DFT results

According to ωB97M-V//ωB97X-D3(BJ), gaseous CHClI2 (name: chlorodiiodomethane) has a proportion of I 5p character in the extra electron's orbital at the fragmented anion geometry of 98 %.